DFT results

Crystal & Space group & System & Method & on-site IFC of Sb (softest axis) [eV/Å²] & on-site IFC of Sb (intermediate axis) [eV/Å²] & on-site force constant of Sb along the stiffest direction [eV/Å²] \\
\hline
MgO & Fm-3m, cubic & Sb atom occupying a Mg lattice site, q = -1 & r2SCAN & 13.9 & 17.6 & 17.6 \\